DFT results

r2SCAN+rVV10 gives a single quintuple layer of GaInSe₃ in the α-In₂Se₃ type with Se-Ga-Se-In-Se atomic sheets from the bottom (the polar form is the one with its fourfold metal below, uniform polarization reversal at fixed lattice, starting with the fourfold metal below and sixfold above, s is the path length over all atoms) (remark: not checked against measurements) an energy relative to the start at s = 2.35 Å of 305.3 meV per 5-atom cell, an energy relative to the start at s = 2.73 Å of 386.0 meV per 5-atom cell, an energy relative to the start at s = 3.01 Å of 438.6 meV per 5-atom cell, an energy relative to the start at s = 3.46 Å of 469.8 meV per 5-atom cell, an energy relative to the start at s = 3.75 Å of 470.5 meV per 5-atom cell and an energy relative to the start at s = 4.13 Å of 464.0 meV per 5-atom cell.